Calculated properties

With GFN1-xTB (tight binding), we obtain for InGa5As6 (P31m) (+1.5% uniaxial strain along [11-20]) a volume of 24.3 Å3/atom.